{"formula": "K single atom on pristine 1H-phase MoTe2 monolayer, free-standing", "xc": "RPBE on r²SCAN+rVV10 geometries", "remark": "not checked against measurements", "penetration barrier through the sheet from the landing site [eV]": 5.59}
{"formula": "one Ag atom on free-standing single-layer 1H-MoS2 with 2 S vacancies at nearest separation across the two faces, at +4% (tensile) biaxial strain", "xc": "RPBE on r²SCAN+rVV10 geometries", "remark": "not checked against measurements; assumes that the spin changes freely", "penetration barrier through the sheet from the landing site [eV]": 2.00}
{"formula": "one Au atom on a substrate-free 1T-HfSe2 single layer with an isolated Se vacancy in the upper atomic plane of Se", "xc": "rev-vdW-DF2 on r²SCAN+rVV10 geometries", "remark": "not checked against measurements", "crossing barrier from the upper face to the lower face, with the landed adatom as initial state [eV]": 3.44, "through-sheet diffusion barrier from below, starting at the landing site [eV]": 0.70}
{"formula": "one Pb atom on free-standing monolayer h-BN with a divacancy", "xc": "RPBE on r²SCAN+rVV10 geometries", "remark": "not checked against measurements; leaving the opening costs more", "penetration barrier through the sheet from the landing site [eV]": 2.74}
{"formula": "one K atom on a free-standing 1H-WSe2 sheet missing one complete WSe_6 trigonal prism", "xc": "r²SCAN+rVV10", "remark": "not checked against measurements; the empty opening is metastable; leaving the opening costs more", "penetration barrier through the sheet from the landing site [eV]": 0.86}
{"formula": "single Li atom on a pristine 2D GaS sheet, one monolayer thick and freestanding", "xc": "r²SCAN+rVV10", "remark": "not checked against measurements", "penetration barrier through the sheet from the landing site [eV]": 1.16}
{"formula": "one Na atom on free-standing monolayer 1H-MoSe2 with O in place of one Se of the upper face", "xc": "rev-vdW-DF2 on r²SCAN+rVV10 geometries", "remark": "not checked against measurements", "crossing barrier from the upper face to the lower face, with the landed adatom as initial state [eV]": 5.36, "through-sheet diffusion barrier from below, starting at the landing site [eV]": 4.87}
{"formula": "single Co atom on freestanding 1H-WS2 monolayer with an S divacancy formed by removing the top and bottom S atoms of one column", "xc": "r²SCAN+rVV10", "remark": "not checked against measurements", "penetration barrier through the sheet from the landing site [eV]": 2.53}